boron nitride (BN) (F4̄3m), copper-on-boron substitution, each chemical potential set to the energy per atom of the pure element by HSE06 (remark: not checked against measurements) => energy of defect formation with the Fermi level at the gap centre 7.75 eV, energetically most favorable charge state, Fermi level halfway between VBM and CBM -1 e, formation energy (charge +1, Fermi level at VBM) 8.01 eV, formation energy (charge 0, Fermi level at VBM) 8.77 eV, formation energy (charge -1, Fermi level at VBM) 10.65 eV, formation energy (charge -2, Fermi level at VBM) 14.38 eV
a shorted capacitor of polar (Pca21) Hf0.5Zr0.5O2 (001) between Si-ended CoSi2(001) electrodes, 8 cation planes thick, ordered alloy, fluorite-type CoSi2 strained to fit the film, abrupt single-domain model, polarization counted from cubic fluorite, with 1 O removed for each outermost cation at its top interface by LDA on r2SCAN+rVV10 geometries (remark: not checked against measurements; the electrode is strained by up to 5.1%) => ferroelectric modulation of the two-interface mean electron barrier (P↑ minus P↓) -0.54 eV, areal energy difference ΔE/A (polarised up minus polarised down) 0.87 J/m2
amorphous InGaZnO4 (cooled at 270 K/ps), Zn atom (bonded to 4 O at 1.93 to 2.09 Å), defect-free, quenched sample 4 by r2SCAN with semicore states (remark: such values missed their lab check; a learned potential made the glass; the sign means little, as η is near 1) => nuclear quadrupole coupling constant C_Q of ⁶⁷Zn -19.9 MHz
loss of a C atom from CCC* to the Al-terminated RuAl(100) surface, leaving C2* + C* by harmonic transition-state theory on RPBE//rev-vdW-DF2 => log10 k<sub>f</sub>(200 °C) in s⁻¹ -2.2, log10 k<sub>f</sub>(300 °C) in s⁻¹ 0.4, log10 k<sub>f</sub>(400 °C) in s⁻¹ 2.3, base-10 logarithm of the per-site reverse rate constant in s⁻¹ at 300 °C and unit coverages 0.8
B3 AlP, hydrogen replacing phosphorus (H<sub>P</sub>), defect charge +2, H in a relaxed off-site position, scattering by free carriers excluded by r2SCAN + T-matrix and Boltzmann transport (remark: this method missed its lab check on dopants that give free carriers; the defect's scattering is probably a little low) => defect concentration n<sub>d</sub> that lowers κ<sub>L</sub> by 10% at 300 K 4.4e+18 cm^-3, defect concentration n<sub>d</sub> that lowers κ<sub>L</sub> by 50% at 300 K 5.4e+19 cm^-3
gaseous RhCp(CO)2, name: dicarbonyl(cyclopentadienyl)rhodium by binary-encounter-Bethe (BEB) theory on Hartree-Fock orbitals with an ωB97M-V threshold (remark: not checked against measurements; Hartree-Fock's electronic state may differ from DFT's) => total electron-impact ionization cross section Q<sub>ion</sub>(50 eV) 18.5 Å², total electron-impact ionization cross section Q<sub>ion</sub>(70 eV) 20.1 Å², total electron-impact ionization cross section Q<sub>ion</sub>(100 eV) 20.1 Å², total electron-impact ionization cross section Q<sub>ion</sub>(200 eV) 16.6 Å², total electron-impact ionization cross section Q<sub>ion</sub>(500 eV) 10.1 Å², total electron-impact ionization cross section Q<sub>ion</sub>(1000 eV) 6.23 Å²
aqueous conversion of [RuF2(OH)4]²⁻ (octahedral, triplet) to [RuF2(OH)4]²⁻ (octahedral, singlet) by r2SCAN-D4/SMD//B3LYP-D4 with no outer waters (remark: not checked against measurements) => standard free energy change ΔG° at 25 °C 77.4 kJ mol⁻¹
amorphous Al<sub>2</sub>O<sub>3</sub> surface with an OH density of 7.2 nm⁻², inhibitor layer of ethanethiol (bound by EtSH + OH* → C2H5S* + H2O), lateral cell area 1.11 nm², 0.9 molecules per square nanometre by r2SCAN+rVV10 (remark: one patch of a glass that a learned potential made; the slab has a lower form) => fraction of the surface shadowed by the molecules' van der Waals spheres 0.22, largest pinhole diameter 8.1 angstrom, mean vertical distance from the surface to the molecules' topmost atoms 2.2 angstrom